Simulation summary

Calculations on Li migration by the interstitial mechanism in 4H-SiC (P63mc) (path: the lowest for long-range travel within one plane, charge +1) with r2SCAN (remark: a rival form or path lies close; not checked against measurements) yield an activation volume for migration (positive when the barrier increases with pressure) of 1.6 Å3, a dE_m/dε for in-plane biaxial strain, (001) plane (ε > 0 in tension) of -18 meV/%, a lowest (signed) strain coefficient of the migration energy among orientations, under uniaxial tension along [100] of -46 meV/% and a maximum strain derivative of the migration barrier over orientations, uniaxial stress along [100] (tensile strain positive) of 13 meV/%.
Calculations on the copper–vacancy pair moving on the iridium sublattice in Ir (path: the lowest for long-range travel) with r2SCAN (remark: a rival form or path lies close; the same calculation in PBEsol missed its lab check) yield an activation volume for migration (positive when the barrier increases with pressure) of 2.3 Å3, a dE_m/dε for in-plane biaxial strain, (111) plane (ε > 0 in tension, min. over orientations) of -131 meV/%, a maximum ∂E_m/∂ε_biax over orientations, (111) plane, tensile strain positive of -53 meV/%, a lowest (signed) strain coefficient of the migration energy among orientations, under uniaxial tension along [100] of -140 meV/% and a maximum strain derivative of the migration barrier over orientations, uniaxial stress along [100] (tensile strain positive) of 35 meV/%.